DFT results

crystal, symmetry, system, functional, remark, result
Ni8Sn2Sb, Immm, "neutral Ni vacancy (10-fold site), 33-atom cell", hybrid DFT (HSE06), -, density of states N(E) averaged over approximately EF ± 0.4 eV 0.451 states/eV per atom
Ni₉Ta₂Y, R3̄m, -, DFT (r2SCAN), -, density of states N(E) averaged over approximately EF ± 0.4 eV 0.986 states/eV per atom
MnMoNb₂V₄, Cmmm, -, LAK, -, density of states N(E) averaged over approximately EF ± 0.4 eV 0.991 states/eV per atom
Cu2NiIn, P4/nmm, -, HISS, -, density of states N(E) averaged over approximately EF ± 0.4 eV 0.281 states/eV per atom
TiMo3C2N2, P3m1, "neutral N vacancy (next to 6 Mo), 32-atom cell", DFT (r2SCAN), -, density of states N(E) averaged over approximately EF ± 0.4 eV 0.397 states/eV per atom; spin polarisation in the vicinity of the Fermi level -3.77 %; total spin moment ms of the cell 3.774 Bohr magnetons; maximum site-projected spin moment 0.501 Bohr magnetons
O₆RuSr₂Ti, Fm3̄m, "Bi atom occupying a Ru lattice site (Bi_Ru), 1 in 4", hybrid DFT (HSE06), -, density of states N(E) averaged over approximately EF ± 0.4 eV 0.007 states/eV per atom; total spin moment ms of the cell 7 Bohr magnetons; maximum site-projected spin moment 1.649 Bohr magnetons
GeNi₂, P6̄2m, "As atom occupying a Ge lattice site (As_Ge) (site 1 of 2), 1 in 9", HISS, doubtful: it relaxed to a cell whose proportions differ from the given one's by over 8%, density of states N(E) averaged over approximately EF ± 0.4 eV 0.156 states/eV per atom
Ag₃Sn, I4/mmm, "neutral missing Sn atom (v_Sn), 32-atom cell", DFT (r2SCAN), -, density of states N(E) averaged over approximately EF ± 0.4 eV 0.258 states/eV per atom
Ge₂Si₅Sn₇, Imm2, "Al atom occupying a Sn lattice site (Al_Sn) (site 6 of 7), 1 in 14", DFT (r2SCAN), -, density of states N(E) averaged over approximately EF ± 0.4 eV 0.123 states/eV per atom
Hf₃N₆Ti₂Zr, P1, "neutral missing Hf atom (v_Hf) (site 2 of 3), 36-atom cell", optB88-vdW, -, density of states N(E) averaged over approximately EF ± 0.4 eV 0.317 states/eV per atom
Ag₉Al₂Sn, P4/mmm, -, EV93, -, density of states N(E) averaged over approximately EF ± 0.4 eV 0.297 states/eV per atom
Al₇Ti, P2/m, "neutral Al antisite on the Ti site (Al_Ti), 32-atom cell", rev-vdW-DF2, -, density of states N(E) averaged over approximately EF ± 0.4 eV 0.451 states/eV per atom
FeIrTa₃V₃, R3, -, hybrid DFT (HSE06), -, density of states N(E) averaged over approximately EF ± 0.4 eV 0.453 states/eV per atom; alloy formation enthalpy from the Pm3̄ parent compounds V₆FeIr and Ta₆FeIr 32.25 meV per atom
CdCuSc₃Si₂Zn₂, Amm2, -, MS2, -, density of states N(E) averaged over approximately EF ± 0.4 eV 0.322 states/eV per atom
Al₃Hf₂Ru, R3̄m, "neutral Al antisite on the Ru site (Al_Ru), 24-atom cell", DFT-PBEsol, -, density of states N(E) averaged over approximately EF ± 0.4 eV 0.710 states/eV per atom
Cu₂NbZn₃, P4/mmm, "Li atom occupying a Zn lattice site (Li_Zn) (14-fold site), 1 in 12", optPBE-vdW, -, density of states N(E) averaged over approximately EF ± 0.4 eV 0.364 states/eV per atom
Mn₃Pd₁₂Sb, P4/mmm, "neutral Mn antisite on the Pd site (Mn_Pd) (site 5 of 5), 32-atom cell", DFT (r2SCAN), -, density of states N(E) averaged over approximately EF ± 0.4 eV 0.596 states/eV per atom; spin polarisation in the vicinity of the Fermi level -13.70 %; total spin moment ms of the cell 34.16 Bohr magnetons; maximum site-projected spin moment 4.292 Bohr magnetons
Ge₃Se₄TeY₈, R3̄m, "neutral B interstitial defect (Bᵢ), 32-atom cell", rMS-RPBEl, -, density of states N(E) averaged over approximately EF ± 0.4 eV 0.280 states/eV per atom
Al₃CNi₉, P4/mmm, "Pb atom occupying an Al lattice site (Pb_Al) (site 1 of 2), 8.33% Pb", DFT-PBEsol, "doubtful: the average over energy may be far from the value at the Fermi level itself, and can even change the other way", density of states N(E) averaged over approximately EF ± 0.4 eV 0.608 states/eV per atom
AlCu₄Zr, F4̄3m, "Sn atom occupying an Al lattice site (Sn_Al), 1 in 4", DFT-PBEsol, -, density of states N(E) averaged over approximately EF ± 0.4 eV 0.609 states/eV per atom
GaIrMnRu, R3m, "neutral Ru antisite on the Ga site (Ru_Ga), 32-atom cell", DFT (r2SCAN), -, density of states N(E) averaged over approximately EF ± 0.4 eV 0.520 states/eV per atom; spin polarisation in the vicinity of the Fermi level 4.51 %; total spin moment ms of the cell 1.917 Bohr magnetons; maximum site-projected spin moment 3.611 Bohr magnetons
AuBi₂Cu₃Sn₂, P3m1, "neutral missing Bi atom (v_Bi) (next to 3 Au and 3 Cu), 32-atom cell", hybrid DFT (HSE06), -, density of states N(E) averaged over approximately EF ± 0.4 eV 0.354 states/eV per atom
CrNi₃Te₄, P4̄3m, -, DFT (r2SCAN), -, density of states N(E) averaged over approximately EF ± 0.4 eV 0.717 states/eV per atom; spin polarisation in the vicinity of the Fermi level 1.42 %; maximum site-projected spin moment 2.796 Bohr magnetons
AuHf₂Ni₂, P4/mbm, -, DFT (r2SCAN), -, density of states N(E) averaged over approximately EF ± 0.4 eV 0.579 states/eV per atom